Calculated properties

Formula, Space group, Case, Method, Remark, Result
peroxide defect (q = +2) formed by hole self-trapping in amorphous In-Ga oxide with In:Ga = 3:1, -, "charge +2, as a peroxide ion, with O bonded to Ga at 1.91 Å, In at 2.27 Å, and O bonded to In at 2.17 Å, In at 2.20 Å", DFT (r2SCAN), a learned potential made the glass, length of the O-O bond 1.480 angstrom; highest harmonic wavenumber of the defect with the host atoms frozen 875 cm^-1; mean Bader atomic charge Q_B of the specified O atoms -0.70 e
gaseous WFCl2⁺, -, "triplet, cation of: dichlorofluorotungsten", ωB97X-D3(BJ), a ground state's spin is unsure, net Hirshfeld charge on the W atom 0.91 e; net Hirshfeld charge on the F atom -0.07 e; q_Hirshfeld per Cl atom 0.08 e; Hirshfeld spin population on the W atom 1.78; Hirshfeld spin population on the F atom 0.00; integrated spin density on each Cl atom (Hirshfeld partitioning) 0.11
5-atom Rh cluster on α-SiO2(101) (cristobalite) with a surface F density of 4.9 nm⁻², -, "most stable cluster geometry obtained, surface reaction not included", rev-vdW-DF2, the same calculation in r2SCAN+rVV10 missed its lab check; rests on an intact structure that is metastable against reacting with the surface, "ΔE per atom relative to bulk metal 2.83 eV; E_bind per atom, free-atom reference (positive = stable) 3.28 eV; E_frag (3 + 2 atoms, fragments adsorbed) 5.10 eV"
bare TiN(100), -, "reaction [CH3O]* + Ru(tmm)(CO)3 → [CH3O]Ru(tmm)(CO)2* + CO (Ru(tmm)(CO)3 = tricarbonyl(trimethylenemethane)ruthenium) at a full inhibitor layer of trimethoxy(propyl)silane (bound by Si(nPr)(OMe)3 → SiC5H13O2* + CH3O*; 1.7 per nm²), 1.78 nm² cell", rev-vdW-DF2//r2SCAN+rVV10, not checked against measurements; the separated products may be too high, ΔE_r for non-interacting reactants going to non-interacting products 1.36 eV
hydrolysis of the Si–N bond in the silicon nitride cluster model SiF3-NHSiH3 by water in aqueous solution, -, "associative pathway in pure water, 3 extra explicit H2O", r2SCAN-D4/SMD//B3LYP-D4, "this method missed its lab check; no saddle was found, so a constrained structure stands in for it", "relative Gibbs energy of TS4 (Si-N bond breaking, 25 °C, separated reactants set to zero) -12.9 kJ mol⁻¹"
"ZnEt2 adsorbed on θ-TaN(0001), with a full layer of NH in the places of the next N", -, "coverage 1.12 per nm², intact", r2SCAN+rVV10, not checked against measurements; an idealized termination, adsorption energy E_ads (negative = exothermic) -0.63 eV
zinc-blende InP, F-43m, "Ca on In's site, charge -1, no free-carrier scattering, 1e20 defects/cm³", r2SCAN + T-matrix and Boltzmann transport, this method missed its lab check on dopants that give free carriers; the defect's scattering is probably a little low, average rate of phonon scattering by defects at 0.5 THz from bond-stiffness changes alone 0.15 ns⁻¹; average rate of phonon scattering by defects at 1 THz from bond-stiffness changes alone 5.0 ns⁻¹; average rate of phonon scattering by defects at 1.5 THz from bond-stiffness changes alone 120 ns⁻¹; average rate of phonon scattering by defects at 2 THz from bond-stiffness changes alone 55 ns⁻¹; average rate of phonon scattering by defects at 3 THz from bond-stiffness changes alone 31 ns⁻¹
ZnInGaO4, R3m, "Cr on Zn's site, ordered model, charge +2, 2 unpaired electrons, no free-carrier scattering, averaged over directions", HSE06 (partly with r2SCAN force constants) + T-matrix and Boltzmann transport, "the same calculation in r2SCAN missed its lab check on dopants that give free carriers; the defect's scattering is probably a little low; leaves out scattering by the defect's spin or reorientation; the real, disordered material conducts heat much less well", n_defect for a 10% reduction in κ_L at room temperature 5e+19 per cm³
Ge-centred dangling bond with Si₂Ge back-bonds near the SiO2/Si0.25Ge0.75(001) interface with Si0.25Ge0.75 at its own relaxed lattice constant, -, "1.4 Å into the Si0.25Ge0.75 from interface 1, total charge 0, reaction: Ge• + HF → Ge-F + H", r2SCAN + transition-state theory with a kT/h prefactor, "one path at one site in one model; the released atom ends up bonded, not free; not checked against measurements", log10 of the zero-point-energy-corrected forward reaction frequency in Hz (s⁻¹) at 125 °C -5.2; log10 of the zero-point-energy-corrected forward reaction frequency in Hz (s⁻¹) at 400 °C 2.4; decadic logarithm of the ZPVE-corrected rate constant of the reverse reaction in s⁻¹ at 125 °C -2.5; decadic logarithm of the ZPVE-corrected rate constant of the reverse reaction in s⁻¹ at 400 °C 4.0
silicon, -, "interstitial Au (Au(i)), in the q = +1 charge state", hybrid DFT (HSE06), "from a small supercell, whose images affect the defect strongly; rough, as an atom is too loosely held to be harmonic", longitudinal force constant Φ_L(Au–Si) for the 6 Si atoms nearest to Au 6.0 eV/Å²
reaction 2 MoOCl4(g) + 7 SiH2Cl2(g) → MoSi2(s) + MoO2Cl2(g) + 5 SiCl4(g) + 7 H2(g), -, -, optB88-vdW//rev-vdW-DF2, "this method missed its lab check, putting depositions too far uphill", "ΔE_elec of reaction -4.68 eV; thermodynamic driving force as ΔG of reaction at 200 °C, each gas at 1 bar -6.25 eV; thermodynamic driving force as ΔG of reaction at 300 °C, each gas at 1 bar -6.51 eV; thermodynamic driving force as ΔG of reaction at 400 °C, each gas at 1 bar -6.79 eV"
clean Ru(0001) surface, -, "full inhibitor layer of pentanenitrile (bound by BuCN → C5H8N* + ½ H2), 1.57 nm² periodic slab, molecular surface concentration 2.5 nm⁻²", RPBE//r2SCAN+rVV10, r2SCAN+rVV10 missed its lab check on layers' densities and losses, average energy change of the reaction per molecule 0.71 eV; reaction energy for returning the most weakly bound molecule to the layer 1.34 eV
polar dissociation of an isolated ReO2F3 molecule to ReOF3⁺ and O⁻ by electron impact, -, -, B2GP-PLYP-D3(BJ)//ωB97X-D3(BJ), not checked against measurements, thermochemical threshold at 0 K 14.20 eV
aluminum nitride, P63mc, "ordered alloy with B on 1 of 8 Al sites, wurtzite, charge-neutral Al7BN8 supercell, space group P3m1, uniaxial tension along [0001], other stress components relaxed", DFT-PBEsol, -, true stress at 1% tensile strain 3.35 GPa; true stress at 2.5% tensile strain 8.56 GPa; true stress at 5% tensile strain 17.3 GPa; true stress at 7.5% tensile strain 25.3 GPa; true stress at 8.8% tensile strain 28.7 GPa; true stress at 10% tensile strain 29.7 GPa
"In-Ga-Zn oxide (amorphous, 1:3:2 metal atomic ratio)", -, "O atom (bonded to 3 Ga and 1 Zn; 3.05 Å from the defect) at an O vacancy (charge +2; the missing O was bonded to 2 In, 1 Ga and 1 Zn; nearest metals In at 2.1 Å, Ga at 2.2 Å, Zn at 2.5 Å, Zn at 3.6 Å and In at 3.6 Å)", DFT (r2SCAN), such values missed their lab check; a learned potential made the glass, nuclear quadrupole coupling constant C_Q of ¹⁷O -3.82 MHz; asymmetry η_Q of the quadrupole coupling tensor 0.50
2H-tungsten disulphide, P63/mmc, Au replacing W (Au(W)), DD-RSH-CAM, "spin-orbit coupling matters here, and is left out; less sure for a partly filled d or f shell; a charge may not be stable", (+1/0) thermodynamic transition level above the valence band edge 0.05 eV; (+1/0) thermodynamic transition level below the conduction band edge 1.57 eV
C dangling bond (backed by three Si) with added NH2 near the interface of SiO2 on the polar faces of 4H-SiC, -, "0.9 Å from the SiO2/4H-SiC(000-1) C-face interface (interface 2), on the 4H-SiC side", DFT (r2SCAN), one site in one model; shallow levels aren't counted; a lower structure may be missing, "equilibrium defect charge at E_F − E_V = 0, referenced to the 4H-SiC valence band 1 e; stable charge state at the CBM of 4H-SiC 0.00 e"
the Σ3 (22-1)/(001)[1-10] asymmetric tilt grain boundary in bcc W, -, -, DFT (r2SCAN), not checked against measurements, "separation work with plain, relaxed crystal surfaces as the final state 6.51 J m-2; ideal work of cleavage of the bulk crystal on the GB planes 8.30 J m-2"
bare Co(0001) surface, -, "ordered monolayer of the thiol C4H10S (R-SH → RS* + ½ H2, R = butyl), Γ = 4.76 molecules nm⁻², 1/cell", r2SCAN+rVV10 on rev-vdW-DF2 geometries, not checked against measurements, SAM formation energy per molecule vs the unfunctionalized surface and gas-phase precursor (negative if exothermic) -1.95 eV; work function of the unfunctionalized surface 5.10 eV
D0a MoNi3, -, "averaged over orientations, grain-boundary-free, specularity parameter 0, a shorter than b", r2SCAN+SOC + a Boltzmann size-effect model, not checked against measurements; its bulk resistivity comes from a calculation that missed its lab check, resistivity of a 5 nm wide square wire at 295 K 83.5 μΩ·cm; resistivity of a 10 nm wide square wire at 295 K 60.5 μΩ·cm; resistivity of a 20 nm wide square wire at 295 K 49.2 μΩ·cm; resistivity of a 50 nm wide square wire at 295 K 42.8 μΩ·cm
cyclo[C(CCH)CHCHCHCH]_ads → cyclo[C(CCH)CCHCHCH]_ads + H_ads at the Al/Co-terminated CoAl(110) surface, -, -, rev-vdW-DF2, -, "transition-state C–H bond length for the bond being broken 1.68 angstrom; magnitude of the imaginary vibrational wavenumber at the saddle point, slab kept rigid 738 cm^-1; net atomic Bader charges summed over the adsorbate in the transition state -1.94 e; zero-point energy contribution to the forward activation barrier -0.14 eV"
amorphous indium-zinc oxide (1:1 In:Zn), -, "O atom (bonded to 4 In; 2.52 Å from the defect) at an O vacancy (charge +2; the missing O was bonded to 4 In; nearest metals In at 2.3 Å, In at 2.3 Å, In at 2.3 Å, In at 2.5 Å and In at 3.3 Å)", LAK on r2SCAN geometries, such values missed their lab check; a learned potential made the glass; the structure isn't a minimum in HSE06; includes a lasting rearrangement of the glass, nuclear quadrupole coupling constant C_Q of ¹⁷O 2.03 MHz
intermediate of the gas-phase ligand exchange TiF4 + Al(N(CH3)2)3 → Ti(N(CH3)2)F3 + Al(N(CH3)2)2F, -, "2S+1 = 1, both reactant-side and product-side bonds present", PBE0-D3(BJ)//ωB97X-D3(BJ), not checked against measurements, H − H(separated reactants) at 298 K -168.8 kJ mol⁻¹
"slab model of the tetragonal HfO2 (101) surface (P42/nmc, free-standing, 5 cation layers)", -, "Miller indices based on a 3.6 × 3.6 × 5.2 Å unit cell, each surface carrying 1 extra O in peroxide form per 45 Å² cell", r2SCAN+rVV10, not checked against measurements, mean nearest-neighbor cation–anion distance in cation layer 1 from the surface (two-face average) 2.134 angstrom; mean nearest-neighbor cation–anion distance in cation layer 2 from the surface (two-face average) 2.152 angstrom; mean nearest-neighbor cation–anion distance in cation layer 3 from the surface (two-face average) 2.153 angstrom